Simulation summary

formula & case & functional & length of the new P-Si bond in the product [Å] \\
\hline
Cl-terminated Si(111) & reaction PH3(g) + Cl* → PH2* + HCl(g) (exchange with a surface group; the two bonds swap partners) at a surface Si atom, lateral cell size 1.15 nm² & r²SCAN+rVV10 & 2.27 \\